Simulation summary

Q: What does r²SCAN+rVV10 give for the clean Cu(111) surface after uptake of 18.2 S atoms/nm² (0.66 nm² cell) (remark: a rebuilt layer, which a real surface needn't reach)?
A: The number of broken back bonds in the cell is 61.

Q: What does r²SCAN+rVV10 give for AlN(10-10), with one NH2 on each top Al and one H on each top N, after replacing 2.2 NH2 per nm² by Cl (0.93 nm² cell)?
A: The number of broken back bonds in the cell is 0.0.

Task: estimate the r²SCAN+rVV10 result for initially bare Ir(111), after adsorbing 11.8 F per nm² (0.76 nm² cell).
Answer: number of broken back bonds in the cell 0.0

Task: estimate the r²SCAN+rVV10 result for (2×1) Si(100) with H on every dimer atom, one each, after 1.7 nm⁻² of the H is displaced by Cl (1.18 nm² cell).
Answer: number of broken back bonds in the cell 0.0

Task: estimate the r²SCAN+rVV10 result for F adsorbed on clean cubic TaN(100), coverage 2.6 nm⁻² (0.77 nm² cell) (remark: the starting surface has a lower form).
Answer: number of broken back bonds in the cell 0.0

Q: What does r²SCAN+rVV10 give for (111)-oriented bixbyite In2O3 hydroxylated to 3.4 bridging OH per nm² and then covered with 3.4 adsorbed HCl per nm² (1.78 nm² cell) (remark: a rebuilt layer, which a real surface needn't reach)?
A: The number of broken back bonds in the cell is 4.

Task: estimate the r²SCAN+rVV10 result for the pristine monoclinic HfO2(-111) slab after adding 0.8 HBr per nm² as adsorbate (1.31 nm² cell).
Answer: number of broken back bonds in the cell 0.0

Q: What does r²SCAN+rVV10 give for initially bare TiN(100) after replacing 5.6 N per nm² with O (0.71 nm² cell)?
A: The number of broken back bonds in the cell is 0.0.

Q: What does r²SCAN+rVV10 give for NiAl(110) + 17.3 Br/nm² (adsorbed on the bare surface) (0.92 nm² cell) (remark: a rebuilt layer, which a real surface needn't reach)?
A: The number of broken back bonds in the cell is 30.

Q: What does r²SCAN+rVV10 give for initially clean Ge(100)-p(2×2) with buckled dimers after adsorption of 1.6 HBr molecules per nm² (1.28 nm² cell)?
A: The number of broken back bonds in the cell is 0.0.

Task: estimate the r²SCAN+rVV10 result for the originally adsorbate-free (101) facet of anatase TiO2 after an uptake of 3.4 HCl per nm² (1.16 nm² cell).
Answer: number of broken back bonds in the cell 0.0

Task: estimate the r²SCAN+rVV10 result for hydroxylated rutile SnO2(110), with 4.7 terminal OH and 4.7 bridging OH per nm², after replacing 0.8 OH per nm² by F (1.29 nm² cell) (remark: sensitive to the slab's thickness).
Answer: number of broken back bonds in the cell 0.0

Q: What does r²SCAN+rVV10 give for initially bare Mo(100), after adsorbing 5.1 N per nm² (0.79 nm² cell) (remark: r2SCAN+rVV10's magnetism here may be an artefact)?
A: The number of broken back bonds in the cell is 0.0.

Task: estimate the r²SCAN+rVV10 result for (0001)-oriented α-phase Al2O3 (initially adsorbate-free) with 2 F substituted per O removed, at 5.1 O removed per nm² (1.37 nm² cell).
Answer: number of broken back bonds in the cell 0.0

Q: What does r²SCAN+rVV10 give for a rearranged form of bare β-Ga2O3(010), after replacing 7.3 O per nm² by 2 F each (1.37 nm² cell) (remark: a rebuilt layer, which a real surface needn't reach)?
A: The number of broken back bonds in the cell is 8.

Task: estimate the r²SCAN+rVV10 result for OH-covered am-InGaZnO4 in a rearranged geometry, with 1.7 × 10¹⁴ OH/cm² replaced by Br (1.16 nm² cell) (remark: one patch of a glass that a learned potential made).
Answer: number of broken back bonds in the cell 0.0

Task: estimate the r²SCAN+rVV10 result for diamond (100) surface, initially bare with (2×1) symmetric dimers, with 4.0 × 10¹⁴ O atoms/cm² adsorbed (1.01 nm² cell) (remark: a rebuilt layer, which a real surface needn't reach; its electronic state is in doubt; r2SCAN+rVV10's magnetism here may be an artefact).
Answer: number of broken back bonds in the cell 3

Q: What does r²SCAN+rVV10 give for OH-covered am-SiO2 in a rearranged geometry, with 0.7 × 10¹⁴ OH/cm² replaced by Cl (1.45 nm² cell) (remark: one patch of a glass that a learned potential made)?
A: The number of broken back bonds in the cell is 0.0.

Q: What does r²SCAN+rVV10 give for a rearranged form of amorphous Si3N4 with NH2 and NH, after adsorbing 3.4 HF per nm² (1.16 nm² cell) (remark: a rebuilt layer, which a real surface needn't reach; one patch of a glass that a learned potential made)?
A: The number of broken back bonds in the cell is 5.

Task: estimate the r²SCAN+rVV10 result for initially bare GaAs(110), after adsorbing 1.5 Cl per nm² (1.35 nm² cell).
Answer: number of broken back bonds in the cell 0.0

Task: estimate the r²SCAN+rVV10 result for single-layer MoS2 after substitution of 2 O for each of 2.9 S atoms per nm² (1.40 nm² cell) (remark: a rebuilt layer, which a real surface needn't reach; this coverage is unstable against its neighbours, or a lower structure was missed).
Answer: number of broken back bonds in the cell 6

Q: What does r²SCAN+rVV10 give for the pristine monoclinic ZrO2(-111) slab after swapping 1.5 O atoms per nm² for 2 Cl atoms each (1.33 nm² cell)?
A: The number of broken back bonds in the cell is 0.0.

Task: estimate the r²SCAN+rVV10 result for initially bare Si0.5Ge0.5(100), with buckled dimers (p(2×2)), after adsorbing 4.9 F per nm² (1.23 nm² cell) (remark: a rebuilt layer, which a real surface needn't reach; one random arrangement of the alloy).
Answer: number of broken back bonds in the cell 5

Task: estimate the r²SCAN+rVV10 result for the clean Al(111) surface after uptake of 3.6 Br atoms/nm² (0.83 nm² cell).
Answer: number of broken back bonds in the cell 0.0